First-principles data

formula; space group; functional; remark; maximum magnetic moment on an individual atom [μB]; μ0M [T]; lowest energy among non-FM spin configurations, referenced to FM [meV per magnetic atom]
gadolinium lutetium aluminum oxide GdLuAl₂O₆; Pmn2₁; r2SCAN; the magnetic order is undecided; 6.85; 0.80; 0.0